Computed values

fluorine-modified bixbyite Y2O3(111) with bridging fluorine at an areal density of 3.1 atoms/nm², etch step *YF2 + *O + HF(g) + HF(g) → *YF2-F + *O-H + HF(g) (HF splitting its H-F bond over YF2 and O, with a second HF as the proton's relay), cell area 1.94 nm² / r2SCAN+rVV10 / product Y-F bond length (new bond) 2.10 Å / product O-H bond length (new bond) 0.98 Å